Calculated properties

zircon-type HfSiO4, B_Si, charge +1, spin 1, about C2v symmetry, nucleus: O with 1 B at 1.41 Å and 2 Hf at 2.17 to 2.28 Å, 2.46 Å from the atom with the most spin, mean of 2 alike; HSE06 hybrid DFT (remark: a lower, rearranged state exists); ¹⁷O principal hyperfine coupling constant (smallest in magnitude): 4.20 MHz; ¹⁷O principal hyperfine coupling constant (middle by magnitude): -6.77 MHz; largest-magnitude principal value of the ¹⁷O hyperfine tensor: -11.9 MHz; core-polarisation term of the isotropic ¹⁷O HFCC: 7.45 MHz
CH3CHO adsorbed on the Co/Si termination of CoSi2(110); rev-vdW-DF2; minimum adsorbate–surface C–Si distance: 1.96 Å; minimum adsorbate–surface O–Si distance: 1.67 Å; length of the longest C-H bond within the adsorbed species: 1.11 Å; d(C–C) in the adsorbate: 1.52 Å; carbon–oxygen bond length in the adsorbate: 1.44 Å
A15 Nb3Ir, r2SCAN-relaxed structure; r2SCAN + Boltzmann transport with a constant relaxation time (remark: this method missed its lab check on Hall coefficients for a constant mean free path; the mean Hall coefficient's sign depends on the scattering that is assumed); low-field ordinary Hall constant at 295 K (positive if hole-like): -0.041 ×10⁻¹⁰ m³/C
RuAl (space group Pm-3m), Ru on Al's site; r2SCAN + dilute-defect thermodynamics (remark: not checked against measurements; uses lower magnetic states in which it wasn't relaxed); E_f^eff (300 °C, stoichiometric): 0.96 eV; Arrhenius formation energy at 300 °C in Al-rich material (0.2 at.% excess Al): 1.92 eV; Arrhenius formation energy at 300 °C in Ru-rich material (0.2 at.% excess Ru): 0.00 eV